Relaxed structures from a DFT study of an N vacancy near the interface of Si3N4 on GaN(1-100)

They can include metastable forms and reference structures, such as a clean host or a free molecule. Learned potentials proposed many of the starting structures, and made any amorphous part.

A periodic cell (Ga160H36N299Si100, charge +3), relaxed in HSE06:
595
Lattice="12.7344 10.3688 0 -12.7344 10.3688 0 -0.7444 -0.0573 24.4299" pbc="T T T"
Ga -8.066 12.782 0.418
Ga -4.976 12.972 0.448
Ga 7.78 12.97 0.447
Ga -1.806 2.403 0.522
N 4.512 4.514 0.488
Ga 4.65 12.837 0.451
N 4.555 14.834 0.53
Ga 1.453 2.467 0.64
N -11.312 9.556 0.617
Ga 1.356 12.843 0.557
Ga -1.831 12.855 0.577
N -5.045 4.616 0.682
N 1.258 4.563 0.66
N 1.309 9.571 0.706
N -1.878 9.695 0.743
N 4.611 9.664 0.656
N 10.819 9.678 0.686
N 1.246 14.905 0.696
N -5.084 14.992 0.681
N -1.933 4.434 0.766
N -7.993 9.667 0.84
N -1.944 14.838 0.755
Ga 1.25 7.62 0.935
Ga -8.2 7.729 0.916
Ga 4.458 7.714 0.881
Ga 7.679 7.715 0.947
N 7.725 9.659 0.947
Ga 1.25 18.017 0.909
Ga -1.925 18.082 0.93
Ga -5.038 7.724 0.966
Ga -1.903 7.704 0.999
N -4.972 9.657 0.977
N -0.204 1.895 1.543
Ga 12.531 10.304 1.519
N -3.428 12.324 1.547
N 3.018 12.289 1.473
N 6.208 12.341 1.534
N 9.311 12.308 1.528
Ga 2.92 5.119 1.571
Ga -9.706 10.319 1.626
Ga 2.931 10.348 1.565
N -9.647 12.288 1.575
N -0.235 12.283 1.576
N -6.508 12.365 1.56
Ga 2.916 15.481 1.569
Ga -0.314 5.105 1.704
Ga 6.057 5.131 1.661
Ga -0.25 10.341 1.665
Ga 9.329 10.37 1.731
Ga -3.5 15.513 1.74
Ga -0.324 15.508 1.707
Ga 6.102 15.499 1.688
N 2.898 17.426 1.731
Ga -3.473 5.125 1.756
N -6.637 7.059 1.818
N 2.882 7.073 1.783
N 6.033 7.085 1.773
Ga -6.53 10.425 1.795
Ga -3.413 10.394 1.762
Ga 6.172 10.414 1.756
N -0.349 17.46 1.848
N -3.467 7.071 1.872
N -0.334 7.06 1.869
N -3.495 17.451 1.862
Ga -0.227 2.519 3.437
Ga 3.005 2.546 3.437
N 2.944 4.5 3.425
N 2.951 9.706 3.408
Ga -6.578 12.945 3.447
Ga 2.976 12.917 3.398
Ga 6.155 12.932 3.444
Ga 9.321 12.913 3.446
N 2.948 14.863 3.419
N -0.226 20.077 3.415
N -3.447 4.485 3.55
N -0.257 4.472 3.514
N -9.767 9.687 3.457
N -0.238 9.695 3.486
N 6.116 9.707 3.521
N 9.328 9.71 3.537
Ga -3.421 12.931 3.461
Ga -0.237 12.919 3.458
N -6.636 14.888 3.484
N -3.455 14.869 3.541
N -0.268 14.862 3.517
N 6.116 14.867 3.495
Ga -6.621 7.747 3.615
Ga -0.269 7.731 3.649
Ga 2.914 7.733 3.581
Ga 6.086 7.735 3.589
Ga 9.284 7.748 3.642
N -6.582 9.71 3.578
N -3.396 9.708 3.558
Ga -0.276 18.121 3.622
Ga 2.923 18.092 3.557
Ga -3.44 7.744 3.662
N 1.382 12.29 4.35
N -1.818 1.916 4.382
N 1.387 1.919 4.359
Ga 1.356 5.125 4.413
Ga 4.508 5.148 4.425
Ga -11.37 10.334 4.377
Ga -8.198 10.343 4.439
Ga 1.367 10.339 4.394
Ga 4.515 10.346 4.415
Ga 7.729 10.343 4.446
Ga 10.942 10.336 4.419
N -8.161 12.296 4.397
N -5 12.301 4.404
N -1.823 12.292 4.395
N 4.551 12.295 4.36
N 7.73 12.291 4.388
Ga 1.354 15.504 4.404
Ga 4.516 15.511 4.42
Ga -5.035 5.145 4.47
Ga -1.839 5.125 4.472
N -8.226 7.096 4.476
N -5.04 7.096 4.522
N -1.853 7.083 4.539
N 1.34 7.088 4.493
N 4.5 7.106 4.487
N 7.672 7.108 4.5
Ga -1.806 10.344 4.463
Ga -4.995 10.352 4.479
Ga -5.048 15.522 4.457
Ga -1.851 15.512 4.467
N -1.859 17.466 4.523
N 1.339 17.46 4.469
Ga 1.375 2.549 6.235
N -11.37 9.695 6.219
N 1.372 9.694 6.226
N 4.529 9.707 6.239
Ga 1.377 12.924 6.233
Ga 4.552 12.933 6.241
N 1.37 14.874 6.245
Ga -1.812 2.543 6.26
N -5.022 4.505 6.29
N -1.833 4.493 6.299
N 1.369 4.503 6.255
N 4.537 4.518 6.26
Ga -8.205 7.744 6.312
Ga -5.026 7.741 6.347
Ga 1.352 7.732 6.319
Ga 4.527 7.747 6.317
Ga 7.699 7.744 6.329
N -8.201 9.701 6.26
N -4.994 9.697 6.283
N -1.798 9.688 6.281
N 7.729 9.7 6.256
N 10.937 9.694 6.252
Ga -8.176 12.934 6.258
Ga -5.002 12.934 6.271
Ga -1.815 12.922 6.268
Ga 7.733 12.927 6.263
N -5.028 14.883 6.281
N -1.837 14.871 6.293
N 4.541 14.883 6.255
Ga -1.843 18.104 6.342
Ga 1.353 18.104 6.299
Ga -1.842 7.728 6.359
N -0.209 1.912 7.182
Ga -3.433 5.132 7.234
Ga -0.225 5.125 7.205
Ga 2.953 5.147 7.208
Ga 6.122 5.157 7.219
N -6.621 7.106 7.239
N -0.236 7.083 7.227
N 2.941 7.103 7.224
N 6.111 7.112 7.237
Ga -9.795 10.34 7.175
Ga -6.6 10.349 7.165
Ga -3.398 10.333 7.185
Ga -0.201 10.327 7.194
Ga 2.945 10.342 7.177
Ga 9.336 10.331 7.161
Ga 6.131 10.351 7.153
N -9.772 12.297 7.179
N -6.593 12.305 7.202
N -3.405 12.288 7.19
N -0.206 12.282 7.178
N 2.964 12.297 7.172
N 6.136 12.305 7.188
N 9.328 12.285 7.184
Ga -3.437 15.509 7.224
Ga -0.225 15.501 7.194
Ga 2.956 15.518 7.2
Ga 6.125 15.521 7.222
N -3.447 17.463 7.232
N -0.237 17.457 7.21
N 2.94 17.471 7.214
Ga -0.206 20.695 7.184
N -3.441 7.086 7.252
Ga -3.394 2.548 9.048
N -0.215 4.483 9.04
Ga -9.787 7.751 9.043
N -9.78 9.708 9.005
N -6.589 9.719 8.972
N -3.396 9.674 8.988
N -0.181 9.677 9.024
N 2.961 9.708 9.005
N 6.146 9.724 8.963
N 9.339 9.68 8.972
Ga -9.759 12.948 9.032
Ga -3.395 12.92 9.049
Ga -0.193 12.901 9.046
Ga 2.979 12.949 9.028
N -0.211 14.853 9.026
N 2.981 14.897 9.043
Ga -0.246 18.092 9.04
N -0.187 20.049 9.018
Ga -0.197 2.531 9.05
N -3.442 4.496 9.071
N 2.977 4.529 9.052
Ga -3.452 7.719 9.09
Ga -0.246 7.719 9.055
Ga -6.607 7.763 9.076
Ga 2.948 7.75 9.052
Ga 6.126 7.767 9.073
Ga -6.579 12.958 9.063
Ga 6.155 12.957 9.058
N -6.595 14.903 9.054
N -3.444 14.869 9.059
N 6.143 14.9 9.059
Ga -3.455 18.094 9.071
Ga -4.985 10.348 9.871
Ga -1.801 10.286 9.905
Ga 7.752 10.35 9.866
Ga 10.931 10.29 9.905
Ga -8.173 10.397 9.868
Ga 4.565 10.398 9.87
Ga -1.825 15.464 9.945
N -1.848 17.419 9.935
N 1.348 17.461 9.943
N -1.792 1.878 9.972
N 1.413 1.908 9.993
Ga -1.827 5.091 9.964
Ga 1.374 5.13 9.97
Ga -5.027 5.15 10.05
Ga 4.572 5.174 10.012
N -1.844 7.045 9.956
N -8.205 7.125 9.981
N -5.046 7.101 10.043
N 1.348 7.091 9.957
N 4.53 7.127 9.984
N 7.689 7.108 10.032
Ga -11.342 10.321 9.99
Ga 1.399 10.318 9.992
N -1.788 12.243 9.962
N -4.979 12.312 9.99
N 1.417 12.274 9.986
N 7.754 12.313 9.99
N -8.185 12.357 10.002
N 4.55 12.358 10.001
Ga -5.029 15.524 10.036
Ga 1.377 15.5 9.959
Ga 4.572 15.542 10.012
N -4.975 9.683 11.636
N 7.768 9.691 11.635
N -8.117 9.777 11.639
N 4.622 9.78 11.643
N -1.783 9.586 11.684
N 10.954 9.597 11.689
N -1.825 14.77 11.749
Ga -1.755 2.468 11.831
Ga 1.462 2.53 11.837
N -1.829 4.411 11.777
N 1.406 4.476 11.797
Ga -1.89 7.643 11.782
Ga 1.304 7.734 11.764
Ga -8.245 7.822 11.783
Ga 4.491 7.824 11.786
Ga -1.755 12.827 11.819
Ga 1.466 12.891 11.832
N 1.413 14.835 11.783
Ga -1.893 18.021 11.76
Ga 1.3 18.105 11.751
N -5.066 4.549 11.919
N 4.613 4.619 11.879
Ga -5.077 7.762 11.9
Ga 7.66 7.768 11.888
N -11.3 9.696 11.854
N 1.445 9.691 11.856
Ga -8.165 13.04 11.865
Ga -4.935 12.967 11.852
Ga 4.571 13.04 11.866
Ga 7.799 12.966 11.856
N -5.069 14.92 11.899
N 4.613 14.987 11.88
Ga -6.507 10.418 12.538
Ga 6.235 10.419 12.542
Ga -3.372 10.151 12.605
Ga 9.367 10.16 12.618
N -6.557 12.338 12.64
N 6.176 12.338 12.643
N -0.295 17.33 12.633
Ga -0.23 4.98 12.73
N -0.285 6.982 12.681
N 2.861 7.105 12.718
Ga -0.224 10.242 12.731
N -0.088 12.211 12.748
Ga -0.228 15.328 12.705
N 2.859 17.471 12.703
N -0.092 1.875 12.766
Ga -3.4 4.963 12.817
Ga 2.953 5.168 12.766
N -3.458 6.945 12.783
Ga -12.957 10.261 12.75
Ga -9.593 10.332 12.761
Ga 3.148 10.335 12.769
N -3.347 12.109 12.779
N 9.386 12.126 12.801
Ga -3.395 15.337 12.776
Ga 2.949 15.537 12.762
N -3.458 17.322 12.763
N -6.729 7.373 12.94
N 6.012 7.375 12.932
Ga -6.61 5.303 13.036
Ga 6.131 5.302 13.027
N -9.693 12.297 12.974
N 3.042 12.301 12.982
H -6.567 12.515 13.645
H 6.169 12.517 13.648
N -8.879 9.167 14.139
N 3.867 9.169 14.145
H -0.753 9.836 14.12
H -0.746 20.251 14.145
Si -10.049 7.981 14.227
Si 2.694 7.987 14.241
N -3.755 9.213 14.198
N 8.992 9.219 14.211
Si -0.281 7.464 14.348
Si 5.482 8.557 14.346
N -0.282 14.401 14.348
Si -0.284 17.784 14.3
N -3.409 3.903 14.427
N -0.292 4.083 14.391
N 3.189 4.342 14.416
Si -7.267 8.559 14.352
N -6.352 9.976 14.367
N 6.396 9.976 14.37
N -3.414 14.256 14.358
N 3.184 14.726 14.422
Si -3.439 17.925 14.438
Si -3.134 2.211 14.518
Si -0.091 2.413 14.47
Si -3.444 7.559 14.452
Si -3.138 12.568 14.492
Si -0.091 12.741 14.451
Si -9.803 13.027 14.639
Si 2.926 13.041 14.645
N 1.073 18.808 14.623
N 1.091 8.477 14.665
N -1.848 7.537 14.995
N -6.694 15.363 14.979
N 6.03 15.385 14.992
N -1.838 17.876 14.962
N -1.55 1.799 15.134
N -1.555 12.136 15.113
Si -4.845 10.055 15.168
Si 7.9 10.06 15.186
N 1.422 2.138 15.391
N 1.422 12.502 15.401
N 0.304 16.646 15.422
H -1.537 0.862 15.515
Si 4.502 4.414 15.515
N -4.296 6.337 15.515
N 0.278 6.354 15.52
H -1.56 11.193 15.481
Si 4.494 14.807 15.529
N -4.292 16.694 15.486
N -4.137 11.612 15.617
N 8.604 11.627 15.641
N 2.907 7.145 15.698
N 5.611 7.58 15.749
N 2.902 17.517 15.693
N -7.134 7.597 15.769
N -8.438 13.013 15.798
N 4.278 13.04 15.815
Si -3.534 15.061 15.836
Si -0.339 15.18 15.845
Si -3.53 4.713 15.905
Si -0.355 4.866 15.885
H -1.786 17.645 15.946
Si -5.963 6.317 16.018
Si 6.78 6.298 16.014
H -1.793 7.247 15.96
Si 1.324 7.489 16.14
Si 1.295 17.799 16.09
H -5.379 13.891 16.443
N -5.007 9.062 16.536
N 7.724 9.059 16.544
N -1.938 15.214 16.501
N -1.946 4.932 16.592
Si -8.517 7.128 16.694
Si 4.238 7.11 16.681
H -5.976 8.796 16.678
H 6.759 8.768 16.662
N -10.483 10.436 16.901
N -4.456 13.941 16.874
H 7.352 14.042 16.906
N -4.377 3.605 17.039
N 4.304 5.366 16.977
N 2.29 10.497 16.959
N 4.309 15.762 17.002
H 1.599 4.835 17.124
Si -11.092 12.078 17.111
Si 1.651 12.143 17.135
H 1.603 15.215 17.113
N 0.653 4.491 17.245
N 0.667 14.845 17.234
Si -4.061 12.27 17.274
Si 8.711 12.251 17.307
H -2.773 9.847 17.532
Si -8.288 12.585 17.455
Si 4.443 12.631 17.468
H 9.952 9.766 17.573
N 0.824 18.35 17.581
N 0.952 8.066 17.668
N -6.064 6.262 17.912
N 6.63 6.255 17.891
Si -4.15 9.526 17.904
Si 8.575 9.464 17.937
Si -11.671 9.681 17.859
N -0.662 20.276 17.942
Si 1.146 9.782 17.968
N -0.6 9.952 18.033
N -7.926 10.946 18.034
N 4.847 10.999 18.017
N -8.854 8.082 18.105
N 3.886 8.09 18.081
Si -9.282 9.82 18.108
Si 3.528 9.85 18.12
N -9.867 12.839 18.12
Si -1.868 15.714 18.102
N 0.259 1.942 18.243
Si 5.406 5.068 18.238
Si -1.786 5.385 18.21
N 2.871 12.89 18.162
N -7.101 13.637 18.239
N 5.655 13.69 18.219
N -2.581 2.098 18.297
N 7.803 11.043 18.302
N -4.962 11.06 18.294
N 0.267 12.359 18.296
N -2.608 12.487 18.284
Si 5.408 15.493 18.268
N -1.827 17.4 18.289
N -1.635 7.072 18.451
Si -0.471 8.252 18.544
Si -0.633 18.551 18.46
Si -1.209 1.002 18.703
Si 0.38 3.626 18.686
Si -1.215 11.438 18.702
Si 0.381 14.07 18.733
H 2.378 6.11 18.765
H 2.39 16.495 18.839
N -4.163 8.138 18.93
N 8.484 8.082 18.963
Si -6.487 10.637 19.012
Si 6.275 10.654 18.983
N -3.395 15.502 18.963
N -1.122 4.181 19.25
N -3.28 5.278 19.184
Si -5.752 7.512 19.238
Si 6.883 7.512 19.236
N -10.623 9.802 19.245
N -1.151 14.608 19.225
Si 3.442 6.924 19.349
N 2.237 9.913 19.34
Si -2.74 3.517 19.417
Si -3.066 6.979 19.441
N -6.604 8.988 19.392
N 6.078 9.022 19.363
Si -2.768 13.906 19.401
Si -3.184 17.205 19.382
Si 3.439 17.332 19.412
N 4.776 5.804 19.694
Si 2.767 2.788 19.837
N 4.81 16.219 19.757
N 1.566 4.053 19.887
H -5.229 4.424 19.917
Si -6.946 13.129 19.905
Si 2.762 13.199 19.885
Si 5.832 13.156 19.865
H -5.272 14.754 19.923
N 1.572 14.486 19.954
H -7.326 8.889 20.098
H 5.359 8.941 20.073
N -0.138 18.686 20.076
N 0.051 8.567 20.218
N 11.039 10.757 20.348
N -1.804 10.755 20.383
Si -11.246 8.871 20.508
N -6.687 11.534 20.499
N 6.094 11.566 20.464
N -8.439 13.594 20.512
N 4.337 13.581 20.497
Si 1.709 8.97 20.636
N -5.82 14.225 20.604
N 6.97 14.23 20.581
N 2.835 7.691 20.759
N -9.931 7.753 20.817
N -3.274 2.813 20.922
H -0.621 3.24 20.892
N -3.321 13.214 20.919
H -0.743 13.787 20.9
H -1.427 6.958 21.039
N -5.551 7.222 20.982
N 6.885 7.228 20.969
N -2.258 7.566 20.956
Si -1.268 9.274 20.983
N -10.606 12.072 20.974
N -2.735 17.245 20.999
Si 4.716 4.775 21.1
N 2.105 12.113 21.058
Si 4.782 15.12 21.124
H -2.03 16.535 21.203
Si -0.856 19.821 21.162
H -5.835 6.305 21.292
H 6.728 6.281 21.269
H -9.958 11.384 21.326
N -0.678 12.861 21.304
Si 1.693 4.807 21.417
Si -2.126 1.647 21.527
N -0.626 2.435 21.507
Si -2.173 12.09 21.535
Si 1.744 15.245 21.521
H 2.823 11.621 21.576
N 3.259 5.203 21.842
N -12.031 9.71 21.809
Si -4.686 3.253 21.856
Si -4.745 13.622 21.871
N 3.345 15.435 21.926
Si 0.957 2.168 22.119
Si 0.83 12.618 22.079
N 0.928 6.17 22.206
Si 5.956 11.447 22.198
Si -6.82 11.372 22.282
H -1.247 3.741 22.4
Si 2.284 7.277 22.354
Si 6.98 8.246 22.397
Si -5.635 8.286 22.427
N 1.63 9.04 22.428
H -1.246 14.258 22.433
N 1.18 16.659 22.405
Si -2.94 18.174 22.378
Si 2.615 17.779 22.508
N -1.744 19.398 22.543
Si -2.733 7.888 22.582
N 8.526 9.018 22.618
N 5.799 9.629 22.607
N 1.24 3.749 22.657
N -3.961 9.079 22.666
N -6.872 9.577 22.667
N 1.125 14.169 22.696
N -7.242 15.312 22.673
N 5.608 15.257 22.679
N -4.268 4.629 22.836
N -1.338 9.26 22.751
N -1.329 4.659 22.857
N -5.627 12.491 22.905
N 7.135 12.505 22.89
N -4.335 14.987 22.851
N -1.331 15.175 22.856
N -10.022 9.138 23.094
N 4.446 11.694 23.215
N 10.122 11.664 23.175
N -2.603 11.772 23.209
N -8.279 11.576 23.281
Si 0.282 4.966 23.364
Si 3.963 5.372 23.394
Si 0.483 9.874 23.428
Si -11.516 10.001 23.389
Si 9.842 9.997 23.38
N 0.604 11.564 23.401
Si 0.282 15.514 23.447
Si 4.09 15.641 23.44
Si -5.712 5.354 23.513
Si -8.513 9.88 23.521
Si -2.783 10.13 23.494
Si 4.433 10.058 23.543
Si -5.793 15.718 23.508
Si -2.768 5.08 23.59
N 3.43 6.998 23.604
N -5.706 7.063 23.629
N 6.84 7.053 23.625
N -11.733 11.666 23.562
Si -2.83 15.518 23.578
N -8.962 6.904 23.656
N -2.867 17.177 23.73
N -2.666 6.767 23.753
H 0.192 7.004 23.959
H -0.05 17.128 24.087
H -5.796 9.865 24.426
H 7.007 9.856 24.393
